DFT results

Crystal	Symmetry	System	Theory	Remark	Result	experiment
Hf1 O4 Si1(010)	Cmmm, #65	9.8 Å film	DFT (PBE)	-	IP 6.91 eV	-
Al2 Co1 Cu1	P4/mmm, #123	-	DFT-LDA	-	magnetic moment per atom 0.00 μB per atom	-
Al2 Ni1 Ru1	P4/mmm, #123	-	DFT (PBE)	-	D(E) averaged from about 0.2 eV below to about 0.2 eV above EF 0.345 states/eV per atom; average Fermi velocity 5.336 10⁵ m/s	-
TaC	-	(001) film, about 9 Å thick, with Zr for the outermost Ta	DFT-LDA	-	calculated band gap Eg 0.00 eV	-
Ge1 Hf1 Nb1 O8 Ti1	P222, #16	-	DFT (PBEsol)	-	enthalpy of formation -2.76 eV atom⁻¹	-
As1 In3 Sb2(010)	Imm2, #44	20.3 Å film	r2SCAN meta-GGA	-	IP 4.79 eV	-
Bi6 S5 Se3 Te1	-	freestanding sheet	DFT (PBEsol)	-	electron affinity (EA) 5.06 eV	-
Al6 Nb1 Ti1	C2/m, #12	Ti(Al) (q = 0) (next to 8 Al, 3 Nb and 1 Ti), 24-atom cell	DFT-LDA	-	average nearest-neighbor outward relaxation at the defect site -0.007 Å; maximum displacement of a host atom from its unrelaxed position 0.035 Å	-
Co2 Fe1 Ni1	P4/mmm, #123	-	vdW-DF-cx	-	magnetic moment per atom 1.56 μB per atom	-
Cd1 Ge1 Sr1 Te4	-	slab model of the (100) surface, about 13 Å thick (on the ordered crystal's own axes), with Se for the outermost Te	DFT (PBE)	-	electron affinity (EA) 4.66 eV	-
rock-salt ZnO	Fm-3m	Al substituting for Zn, 1 in 16	DFT (PBE)	-	length of lattice vector a 4.343 Å; avg. dopant–NN distance (6 neighbors) 1.981 Å; volume change per atom 0.365 %	-
In2GaP3	P3m1	neutral Ga-on-In antisite (site 1 of 4), 36-atom cell	PBEsol0	-	calculated largest energy gap near the Fermi level 2.059 eV; calculated occupied-unoccupied gap 2.059 eV	-
Cl1 I1 Tl2	Amm2, #38	-	MACE-MPA-0 (machine-learned potential)	doubtful: it includes the strain energy of another functional's geometry	enthalpy of formation -0.91 eV atom⁻¹	-
S5 Se1 Zn6	P-4m2, #115	-	PET-OMAD-S (machine-learned potential)	-	average volume per atom 19.7 Å³/atom	-
H1 Li1	Fm-3m, #225	-	r2SCAN meta-GGA	doubtful	length of lattice vector a 3.988 Å	a = 4.08 Å (NaCl type, 298 K)
Ru1 Se1 Te1(100)	Pmn21, #31	9.9 Å film	RPBE	doubtful: the gap is so narrow that the bands may be crossed or inverted	calculated direct gap Eg,dir 0.185 eV	-